Calculated properties

Within vdW-DF3-opt2, rhombohedral MgBi2Te4 (space group R-3m, rhombohedral) is found to have a net magnetic moment of 0.00 μB per atom.
Within DFT-r2SCAN, NaCu2NbS4 (space group Ama2) is found to have a net magnetic moment of 0.00 μB per atom.
GaTi8N4 (space group I4/m) was studied in DFT-r2SCAN, where its net magnetic moment equals 0.00 μB per atom.
Pr2Cu7Al3 (space group P2/m) was studied in DFT-r2SCAN (remark: 4f moments left out), where its net magnetic moment equals 0.00 μB per atom.
Within DFT-r2SCAN, Ni3Sn-type Rh3Mo is found to have a net magnetic moment of 0.00 μB per atom.
Within r2SCAN+rVV10, tetragonal In2BeS4 (space group I-42m, tetragonal) is found to have a net magnetic moment of 0.00 μB per atom.
Within DFT-r2SCAN, Li4Ca2MgGe2N6 (space group C2/m) is found to have a net magnetic moment of 0.00 μB per atom.
Within DFT-r2SCAN, cubic ScBi12O20 (space group I23, cubic) is found to have a net magnetic moment of 0.00 μB per atom.